r2SCAN predicts that MoReS4 (P-6m2) (at the lattice parameters of MoReSe4) has a density of states within about 0.2 eV of the Fermi energy of 0.421 states/eV per atom. PBEsol gives InTaSe4 (Cmmm) a density of states within about 0.2 eV of the Fermi energy of 0.214 states/eV per atom. PBEsol gives WMoN2 (P3m1) a density of states within about 0.2 eV of the Fermi energy of 0.640 states/eV per atom, a Hill-averaged shear modulus GH of 77.89 GPa, a Young's modulus (Voigt–Reuss–Hill average) of 215.1 GPa, a stiffness matrix element C11 of 373.7 GPa, a stiffness matrix element C12 of 207.5 GPa and a stiffness matrix element C13 of 248.6 GPa. PBE gives AgMoO3 (Pm-3m) (on the lattice of AgNbO3) (remark: doubtful) a density of states within about 0.2 eV of the Fermi energy of 0.252 states/eV per atom and an electron spin polarization in an energy window around EF of 5.45 %. PBEsol predicts that Si3CGe2 (P3m1) (-1.5% biaxial strain in the (10-10) plane, other dimensions held) has a density of states within about 0.2 eV of the Fermi energy of 0.152 states/eV per atom and a mean in-plane stress σ∥ (positive = tensile) of -3.927 GPa. PBEsol predicts that Hf2NbN3 (Immm) (at the lattice parameters of Ti2NbN3) has a density of states within about 0.2 eV of the Fermi energy of 0.280 states/eV per atom. LDA gives Mn2AsP2 (P63/mmc) (biaxially strained by +2.25% in the (11-20) plane) a density of states within about 0.2 eV of the Fermi energy of 0.736 states/eV per atom. LDA predicts that HfMoS5 (I4mm) has a density of states within about 0.2 eV of the Fermi energy of 0.565 states/eV per atom.